Calculated properties

Compound; Symmetry; Functional; Remark; net spin moment [μ_B/atom]
Si2P2Se; Cmc21; r²SCAN; -; 0.00
spinel ZnGa2O4; -; r2SCANh; -; 0.00
Ti2VBr6; Pnn2; r2SCAN+rVV10; the magnetic order is undecided; 0.33
SnSb2Te4; R-3m; vdW-DF3-opt2; -; 0.00
Fe(SO4)F2; P4/n; r2SCAN+U; -; 0.00
HgSe6Br2; C2/m; optB86b-vdW; -; 0.00
Li2Cu2HfS4; P222; GGA-PBE; -; 0.00
CoMn2ReO6; P1; r2SCAN+U; -; 0.20
Nb5Si3; P63/mcm; r²SCAN; -; 0.00
Ti2Ta3C3N2; R3m; r²SCAN; -; 0.00
SnMoSiO7; P1; r2SCANh; -; 0.00
DyCuS2; P3m1; vdW-DF3-opt2; 4f moments left out; 0.00
Cu3MoI3Cl3; R-3; r2SCAN+rVV10; -; 0.00
K2IrO3; Immm; r2SCAN+rVV10; the magnetic order is undecided; 0.00
AgMgO2; P42/mmc; r²SCAN; -; 0.00
NpRu2Ge2; I4/mmm; r²SCAN; -; 0.00